formula, case, method, remark, isotropic hyperfine interaction with the ²⁹Si nucleus [MHz], anisotropic HF interaction constant b for ²⁹Si (defined by A∥ = a + 2b) [MHz]
diamond cubic silicon, "Zn on a lattice site, charge 0, spin 1, about C3v symmetry, nucleus: Si with 1 Zn at 2.34 Å and 3 Si at 2.34 Å, 2.34 Å from the atom with the most spin", PBEsol on HSE06 geometries, "the ground state is unsure; sensitive to the k-mesh; rough, as it's sensitive to the k-mesh; the isotropic part lacks core polarization", 5.59, 0.69